Mg3Zn2O5 in C2/m
functional: MACE-MPA-0 (machine-learned potential)
remark: without LO-TO splitting
ω_max(Γ): 523 cm^-1

In4GaP3As2 in R3m, (11-20) surface, 6.2 Å film
functional: PBEsol
average distance from each atom to its closest neighbor: 2.508 angstrom
extent of the slab's atomic coordinates along the surface normal: 4.885 angstrom
min. internuclear distance: 2.354 angstrom

HfSn3S8 in #8, Sn-site Sb (site 3 of 3), on 1 of 6 sublattice sites
functional: r2SCAN+D3(BJ)-ATM
remark: doubtful: the moment doesn't fit the electron count, so bands are partly filled on this k-mesh
total magnetization of the cell: 0.556 μB
highest spin moment of any atom: 0.086 μB

half-Heusler TiCoSb
functional: LAK
computed energy gap: 1.31 eV

Ga3AsSb2 in #156
functional: MACE-MPA-0 (machine-learned potential)
formation energy per atom: -0.20 eV/atom

Sr3AsBr3 in Pm-3m
functional: r²SCAN
formation energy per atom: -2.19 eV/atom

In2GaAlP4 in #8
functional: r2SCAN+rVV10
computed max. energy gap near EF: 1.604 eV
computed energy gap between occupied and unoccupied states: 1.604 eV
measured: Al0.25Ga0.25In0.5P (alloy, F-43m): band gap 2.25 eV (disordered alloy, at direct-indirect crossover composition)

Tl3AsS3 in R3m, Te substituting for As, 1 in 4
functional: MACE-MPA-0 (machine-learned potential)
substitutional energy: 0.96 eV

K2NiF4-type Ba2RuO4 in I4/mmm, (001) surface, 13.3 Å film
functional: PBE
density of states within about 0.2 eV of the Fermi energy: 0.661 states/eV per atom

BiSb3TeSe5, nanosheet
functional: HSE06
ionisation energy: 5.73 eV

theta-Al2Cu in #140, (101) slab, 9.5-Å-thick slab
functional: PET-OMAD-S (machine-learned potential)
surface energy: 1.23 J m⁻²

MoSiC2 in #160
functional: PET-OMAD-S (machine-learned potential)
C44: 66.05 GPa